{"compound": "Ge", "space_group": "Fd-3m", "system": "Bi on Ge's site at the intrinsic stacking fault on (111), charge 0, with its carrier, as in a heavily doped crystal", "method": "r2SCAN (VASP)", "remark": "not checked against measurements", "ΔE_seg (site adjacent to the fault plane, nearest position, negative = segregation favored) [eV]": -0.108}
{"compound": "oxygen vacancy with 2 incorporated fluorine atoms near the interface of amorphous Al2O3 on amorphous InGaZnO4", "system": "0.2 Å into the amorphous InGaZnO4 from interface 1", "method": "HISS", "remark": "one site in one model; not checked against measurements", "total detachment energy of 2 F to free atoms at unchanged charge state +1 [eV]": 8.03, "total detachment energy of 2 F to free atoms at unchanged charge state 0 [eV]": 9.20, "passivation energy gain relative to 2 free F atoms (positive = bound), for the Fermi level at EC in a-InGaZnO4 [eV]": 9.20}
{"compound": "zinc-blende aluminium arsenide", "system": "Zr atom occupying an Al lattice site, charge +1, no free-carrier scattering", "method": "HSE06 (partly with r2SCAN force constants) + T-matrix and Boltzmann transport", "remark": "the same calculation in r2SCAN missed its lab check on dopants that give free carriers; the defect's scattering is probably a little low", "lattice contribution to the thermal conductivity at 300 K with 1 × 10¹⁷ defects per cm³ [W m⁻¹ K⁻¹]": 99.5, "phonon thermal conductivity at 300 K and a defect density of 1 × 10¹⁸ cm⁻³ [W m⁻¹ K⁻¹]": 94.7, "κL at 300 K with 1 × 10¹⁹ defects/cm³ [W m⁻¹ K⁻¹]": 71.4, "lattice thermal conductivity at 300 K for a defect concentration of 1 × 10²⁰ cm⁻³ [W m⁻¹ K⁻¹]": 32.5, "kL (300 K, defect conc. 1e21 cm⁻³) [W m⁻¹ K⁻¹]": 11.2}
{"compound": "m-hafnium dioxide", "system": "Ta atom occupying a Hf lattice site, charge +1, atom: Hf with 7 O at 2.04 to 2.22 Å, 3.9 Å from the defect", "method": "HSE06 ΔSCF on r2SCAN geometries", "remark": "such values missed their lab check, which had only other elements; the frozen core may make Hf's shifts 10 to 20% too large", "Hf 4f BE shift vs. pristine crystal [eV]": 0.28}